Computed values

When melt-quenched amorphous silicon zirconium germanium oxide (Si0.59Zr0.24Ge0.17O2) is calculated with r²SCAN (remark: a learned potential made the glass), the ε_s is 6.41.
When melt-quenched amorphous GeSbSe (atomic ratio Ge:Sb:Se = 10:20:70) is calculated with r²SCAN (remark: a learned potential made the glass), the ε_s is 14.2.
When melt-quenched amorphous tin zinc zirconium oxide (Zn/(Sn+Zn+Zr) = 0.3, Zr/(Sn+Zn+Zr) = 0.23) is calculated with r²SCAN (remark: a learned potential made the glass), the ε_s is 15.8.
When melt-quenched amorphous HfAlON (28.9 at.% Hf, 5.9 at.% Al, 61.9 at.% O and 3.3 at.% N) is calculated with r²SCAN (remark: a learned potential made the glass), the ε_s is 18.3.
We ran r²SCAN on melt-quenched amorphous aluminum hafnium titanium oxide (Hf/(Al+Hf+Ti) = 0.33, Ti/(Al+Hf+Ti) = 0.16) (remark: a learned potential made the glass) and found that its ε_s is 14.7.
When amorphous Al60Ti40 oxide is calculated with r²SCAN (remark: a learned potential made the glass), the ε_s is 15.6.
We ran r²SCAN on melt-quenched amorphous SiN (atomic ratio Si:N = 66:34, ρ = 2.657 g/cm³) (remark: a learned potential made the glass) and found that its ε_s is 13.5.
When melt-quenched amorphous Ge–Te–Se (28 at.% Ge, 35 at.% Te and 37 at.% Se) is calculated with r²SCAN (remark: a learned potential made the glass), the ε_s is 14.0.
When melt-quenched amorphous hafnium zirconium silicon oxide (Hf0.72Zr0.21Si0.07O2) is calculated with r²SCAN (remark: a learned potential made the glass), the ε_s is 18.0.
We ran r²SCAN on melt-quenched amorphous silicon calcium aluminum zinc oxide (Ca/(Si+Ca+Al+Zn) = 0.24, Al/(Si+Ca+Al+Zn) = 0.07, Zn/(Si+Ca+Al+Zn) = 0.05) (remark: a learned potential made the glass) and found that its ε_s is 6.40.
We ran r²SCAN on melt-quenched amorphous aluminum niobium oxide (Nb/(Al+Nb) = 0.24) (remark: a learned potential made the glass) and found that its ε_s is 11.5.
We ran r²SCAN on amorphous Ga27Ge16Te41Se16 (remark: a learned potential made the glass) and found that its ε_s is 16.2.